[r2SCAN] monoclinic Ti4Au2Ga5 (P2/m, no. 10): total magnetic moment per atom = 0.00 Bohr magnetons per atom
[r2SCAN] orthorhombic NaScNp2O8 (Cmmm, no. 65): total magnetic moment per atom = 0.00 Bohr magnetons per atom
[r2SCAN+U] SrCrReO6 (P312): total magnetic moment per atom = 0.00 Bohr magnetons per atom
[r2SCAN] orthorhombic Y3MnC3 (Cmcm, no. 63): total magnetic moment per atom = 0.00 Bohr magnetons per atom
[r2SCAN] Mn3C2 (Pnma): total magnetic moment per atom = 0.00 Bohr magnetons per atom
[r2SCAN+U] rhombohedral MgCoMn3O8 (R-3m, no. 166): total magnetic moment per atom = 0.46 Bohr magnetons per atom
[r2SCAN+U+rVV10] orthorhombic CoMoTeO6 (P2_12_12, no. 18): total magnetic moment per atom = 0.00 Bohr magnetons per atom
[r2SCAN] orthorhombic HfTi6Bi (Amm2, no. 38): total magnetic moment per atom = 0.00 Bohr magnetons per atom
[r2SCAN] hexagonal MoMnGaC (P-6m2, no. 187): total magnetic moment per atom = 0.00 Bohr magnetons per atom
[r2SCAN] V5MnSi2 (P-4m2): total magnetic moment per atom = 0.00 Bohr magnetons per atom
[r2SCAN+U+rVV10] monoclinic BaAgCuCl5 (C2/c, no. 15): total magnetic moment per atom = 0.00 Bohr magnetons per atom
[r2SCAN+rVV10] AgMn(IO3)3 (P-1): total magnetic moment per atom = 0.00 Bohr magnetons per atom
[r2SCAN+U+rVV10] monoclinic RbK2CrCl6 (P2_1/c, no. 14): total magnetic moment per atom = 0.30 Bohr magnetons per atom
[r2SCAN+U+rVV10] monoclinic C4H8MnN2O6 (C2/c, no. 15): total magnetic moment per atom = 0.00 Bohr magnetons per atom
[r2SCAN] rhombohedral CaBi2InO6 (R3, no. 146): total magnetic moment per atom = 0.10 Bohr magnetons per atom
[r2SCAN+U+rVV10] monoclinic Mn(SO4)(OH)·2H2O (P2_1/c, no. 14): total magnetic moment per atom = 0.29 Bohr magnetons per atom
[r2SCAN] Ce2UN3 (Immm): total magnetic moment per atom = 0.00 Bohr magnetons per atom
[r2SCAN] trigonal Ce2PuO6 (P-3m1, no. 164): total magnetic moment per atom = 0.44 Bohr magnetons per atom
[r2SCAN+U+rVV10] orthorhombic Na2MnBr2Cl2 (Cmmm, no. 65): total magnetic moment per atom = 0.00 Bohr magnetons per atom
[r2SCAN] Ba3IrO7 (P4/mbm): total magnetic moment per atom = 0.09 Bohr magnetons per atom
[r2SCAN+U+rVV10] monoclinic VCl2F2 (P2/c, no. 13): total magnetic moment per atom = 0.20 Bohr magnetons per atom
[r2SCAN] monoclinic Ti3Fe4As4 (Pm, no. 6): total magnetic moment per atom = 0.00 Bohr magnetons per atom
[r2SCAN+U] trigonal TlNpSnBr6 (P-31c, no. 163): total magnetic moment per atom = 0.44 Bohr magnetons per atom
[r2SCAN] orthorhombic NiPt (Pmmn, no. 59): total magnetic moment per atom = 0.64 Bohr magnetons per atom [experimental value: NiPt (disordered, Fm-3m): saturation moment per atom 0.25 μB (disordered, vibrating sample magnetometer)]